Computed values

DFT (r2SCAN) gives the Ta$_{\mathrm{Ga}}$ defect in beta-gallia (on the Ga site with 6 O neighbours at a mean 2.00 Å, net spin 0 μB at charge +2 and 1 μB at charge +1) (remark: one charge would lose its carrier to a band; this method missed its lab check) a (2+/+) level relative to the valence band maximum of 3.05 eV and a (2+/+) level's depth below the conduction band minimum of -0.03 eV.